Computed values

formula  theory  remark  average Born dynamical charge of arsenic [e]  average Born dynamical charge of sulfur [e]
amorphous As18S82  r²SCAN+rVV10  a learned potential made the glass  1.70  -0.37